DFT results

orthorhombic Fe₂PtPd(1 1 0) (Pmmm, No. 47), 4.3 Å film / revPBE (remark: doubtful: it includes the strain energy of another functional's geometry) / surface energy: 1.45 J m⁻²